Calculated properties

compound, case, functional, remark, result
Si(100)-(2×1):H with H–Si–Si–H dimers, "surface Si atom (bonded to 3 Si, and to O of the adsorbate; level with the adsorbate-free surface's top heavy atom) beside reacted 2,2,6,6-tetramethyl-3,5-heptanedione (enol) (turned into C11H21O2 (with H from the slab, on Si)), surface concentration Γ = 0.42 nm⁻²", r2SCAN ΔSCF on r2SCAN+rVV10 geometries, "its lab check passed, but had no case like this; other products may be lower", "Si 2p3/2 core-electron binding energy (CEBE) from the adsorbate-free substrate's vacuum level on a scale anchored to one measured line 104.76 eV; EB(Si 2p3/2) − EB(substrate Si 2p3/2) 0.91 eV; Si 2p3/2 CLS in the initial-state approximation, relative to the substrate peak 0.58 eV; final-state (screening) contribution to the Si 2p3/2 binding energy shift from the substrate line 0.33 eV"
"dried amorphous SiO2, with strained, exposed Si and 1.4 free OH per nm²", "Si atom (bonded to H and 3 C) of intact adsorbed SiHMe3, coverage 0.69 per nm²", PBEsol ΔSCF on r2SCAN+rVV10 geometries, "its lab check passed, but had no case like this; one small patch, and a learned potential made the glass; the surface is metastable, as it has a lower form; at best metastable, as a reacted form is lower", Si 2p3/2 core-electron binding energy (CEBE) from the adsorbate-free substrate's vacuum level on a scale anchored to one measured line 107.00 eV; EB(Si 2p3/2) − EB(substrate Si 2p3/2) -1.57 eV